First-principles data

Q: What does revPBE give for BaTeO4 (I4_1/a)?
A: The electron band mass is 0.53 m0.

Task: estimate the vdW-DF-C09 result for InGaTe5 (I-4) (remark: doubtful).
Answer: electron band mass 0.17 m0

Task: estimate the PBEsol result for ordered Sn0.25Ge0.5Si0.25O2 (C2).
Answer: electron band mass 0.61 m0

Task: estimate the PBE result for Y2AgAuTi4O12 (Pm).
Answer: electron band mass 6.22 m0

Q: What does WC give for AlGaHfMoO8 (Cm) (remark: doubtful)?
A: The electron band mass is 2.05 m0.

Q: What does PBE+D3 give for a two-dimensional crystal of Sb2OTe2 (C2/m) (1 layer thick)?
A: The electron band mass is 0.79 m0.

Task: estimate the r2SCAN result for Ga6Sb4AsP (Cm).
Answer: electron band mass 0.04 m0

Q: What does vdW-DF-cx give for Al7P3Sb2As2 (P1) (remark: doubtful)?
A: The electron band mass is 0.33 m0.

Task: estimate the PBE result for Rb2BiSbAl2O7 (P3m1).
Answer: electron band mass 0.76 m0

Task: estimate the PBE+D3 result for a two-dimensional crystal of BiSbSeTe2 (C2/m) (1 layer thick).
Answer: electron band mass 0.10 m0

Q: What does PBE give for ordered Hf0.5Ti0.5SnO4 (P3m1) (remark: doubtful)?
A: The electron band mass is 2.70 m0.

Task: estimate the PBEsol result for ordered Sn0.1Ge0.1Si0.8C (Pm) (remark: doubtful).
Answer: electron band mass 0.37 m0

Q: What does LDA give for ordered In0.5Al0.5Se0.5Te0.5 (Pm)?
A: The electron band mass is 0.12 m0.

Q: What does PBE+D3 give for AgGaBr4 (C2/m)?
A: The electron band mass is 0.35 m0.

Task: estimate the r2SCAN+rVV10 result for Mo2WSn6 (C222) (remark: doubtful: the gap is so narrow that the bands may be inverted).
Answer: electron band mass 0.48 m0

Q: What does rev-vdW-DF2 give for a two-dimensional crystal of ordered ZrS0.5Se1.5 (Cm) (3 layers thick) (remark: doubtful)?
A: The electron band mass is 0.39 m0.

Task: estimate the LDA result for TiBrCl (P4/nmm) (remark: doubtful: the gap is so narrow that the bands may be inverted).
Answer: electron band mass 0.72 m0

Q: What does LDA give for ordered Mg0.5Zn0.5Cl2 (Pc)?
A: The electron band mass is 0.38 m0.

Q: What does LDA give for TaSbNbAsO10 (Amm2)?
A: The electron band mass is 0.97 m0.

Task: estimate the PBEsol result for ordered Cs0.5K0.5F (P4/mmm).
Answer: electron band mass 0.47 m0

Q: What does PBE give for Al3InGa2As6 (P1)?
A: The electron band mass is 0.06 m0.

Q: What does PBE+SOC give for InGa5P3Sb2As (Pm)?
A: The electron band mass is 0.05 m0.

Q: What does BLYP give for Na8Tl2ClF7Br2 (Pm)?
A: The electron band mass is 0.73 m0.

Q: What does PBE+D3(BJ) give for a two-dimensional crystal of ordered ZrSe1.5S1.5 (Pm) (2 layers thick) (remark: doubtful: the gap is so narrow that the bands may be inverted)?
A: The electron band mass is 0.38 m0.